DFT results

1. olivine LiNiAsO4: r2SCAN+U As–O nearest-neighbor distance 1.67 Å, Ni–O nearest-neighbor distance 2.04 Å, Li–O nearest-neighbor distance 2.08 Å
2. tetragonal lutetium pyrogermanate: DFT-r2SCAN electron–LO-phonon coupling constant αe 1.85, polaron binding energy E_pol (electron) 118 meV, electron polaron effective mass 0.59 m_e, dimensionless Fröhlich hole–phonon coupling constant 7.92, ⟨ħω_LO⟩ 62 meV
3. SrMn(PO4)2 (P-3): r2SCAN+U 1D u_rms(Sr) at 298 K 0.105 Å, 1D u_rms(Mn) at 298 K 0.063 Å, 1D u_rms(P) at 298 K 0.067 Å, 1D u_rms(O) at 298 K 0.094 Å
4. w-boron nitride (P63mc), holes: HSE06+SOC Seebeck coefficient (1e+18 cm⁻³ doping, 900 K) 686 uV/K, Seebeck coefficient (1e+19 cm⁻³ doping, 900 K) 488 uV/K, Seebeck coefficient (1e+20 cm⁻³ doping, 900 K) 293 uV/K, Seebeck coefficient (1e+21 cm⁻³ doping, 900 K) 125 uV/K